Calculated properties

DFT (r2SCAN) predicts that orthorhombic SnGa4S7 (Pmn21) has a magnetization M of 0.00 Bohr magnetons per atom.
DFT (r2SCAN) predicts that Al2(PO4)(OH)3 (C2/m) has a volume per atom of 9.5 Å^3/atom.
the RPA on the bulk modulus (on r²SCAN's orbitals) predicts that tetragonal InRbTe2 (I4/mcm) has a RPA bulk modulus of 20 GPa.
r²SCAN+rVV10 gives tetragonal BiLiF4 (I41/a) a magnetization M of 0.00 Bohr magnetons per atom.
DFT (r2SCAN) predicts that the (11-2) surface of α-LiAlH4 (P21/c) has an E_vac − E_VBM of 6.61 eV.
AMSET (on r²SCAN's bands) gives clinohedrite (CaZnSiO4·H2O) an electron drift mobility in the PV cell of 38.9 cm²/(V s) and a hole mobility in the cell of 0.8 cm²/(V s).
DFT (r2SCAN) predicts that a (110)-oriented surface of orthorhombic Al5As3S3 (Pmm2) has an E_surf of 0.89 J/m2.
DFT (r2SCAN) gives orthorhombic LiRb2AsO4 (Cmc21) a K_0 of 39 GPa.
hybrid DFT (HSE06) gives Na2Se (P63/mmc) a computed minimum direct energy gap of 2.04 eV.
DFT (r2SCAN) gives monoclinic Ta3Cs2Br9 (C2/m) a ρ_calc of 5.30 g/cm3, an E_compound − E_competing phases of -20 meV/atom and a crystal binding energy relative to isolated atoms of 4.01 eV/atom.
DFT (r2SCAN) gives trigonal CuCoMnGe2 (P3m1) a largest site-resolved magnetic moment of 3.54 Bohr magnetons, a saturation magnetisation μ_0M_s of 0.00 T, a modulus of the electron spin polarization P(E_F) of 0.00 % and an energy of the lowest non-ferromagnetic order relative to the ferromagnetic state of -35 meV per magnetic atom.
DFT (r2SCAN) predicts that AgMgGaTe3 (Cc) has a K_0 of 42 GPa.
AFQMC on cohesion (with the RPA's size correction) gives rock-salt SrSe (Fm-3m) a cohesive energy from auxiliary-field quantum Monte Carlo of 4.515 eV/atom and a correlation share of E_coh of 27 %. Experiment gives it a cohesive energy of 776 kJ/mol (heats of formation).
r²SCAN+U gives GeV2O6 (P42/mnm) a shear modulus of 141 GPa and an elastic modulus (E) of 358 GPa.
DFT (r2SCAN) gives monoclinic Th3As2N2 (C2/m) a shear modulus of 47 GPa and an elastic modulus (E) of 122 GPa.
r²SCAN+rVV10 predicts that MgTe (Fm-3m) has a magnetization M of 0.00 Bohr magnetons per atom.